We ran r2SCAN on an O atom (bonded to 2 In and 1 Ga; 3.45 Å from the defect) at an O vacancy holding one H (charge +1; as H on metal; the missing O was bonded to 2 In and 1 Ga; nearest metals Ga at 2.0 Å, In at 2.1 Å, In at 2.7 Å, Ga at 3.0 Å and Zn at 3.3 Å) in amorphous InGaZnO4 with a low mass density of 5.53 g cm⁻³ (remark: such values missed their lab check; a learned potential made the glass) and found that its quadrupole coupling C_Q of ¹⁷O is 5.16 MHz and its field-gradient asymmetry η is 0.57.